triclinic CaGe2O5, +3% uniaxial strain along [010] by PBE -> energy relative to the unstrained cell 4.640 meV/atom, uniaxial stress, positive in tension 4.501 GPa
cubic LaGaO3, at 6 GPa by PBEsol -> lowest optical phonon at the zone centre (negative if imaginary) 98.58 cm⁻¹
tin germanide Sn4Ge3 [C2/m] by PBE -> shortest distance from Sn to its first shell of neighbours 2.946 Å, longest distance from Sn to its first shell of neighbours 3.758 Å
NiPdSi2 [P21/m], on the lattice of PtPdSi2 by SCAN -> density of states within about 0.2 eV of the Fermi level 0.319 states/eV per atom
tin oxide SnO2 [P6_222], on the lattice of TiO2 by PBE -> calculated band gap 2.20 eV; vs expt.: unstrained SnO2 (rutile, P42/mnm): band gap 3.5 eV
EuPt4In2Al2 [P63/mmc] by PBE+U -> lattice constant a 4.343 Å, lattice constant c 22.20 Å
FeB-type TiSi [Pnma], +1% uniaxial strain along [010] by r2SCAN -> density of states within about 0.2 eV of the Fermi level 0.272 states/eV per atom, energy relative to the unstrained cell 0.988 meV/atom, uniaxial stress, positive in tension 2.281 GPa
TaNbC [P3m1], -1.5% biaxial strain in the (0001) plane by PBE -> density of states within about 0.2 eV of the Fermi level 0.278 states/eV per atom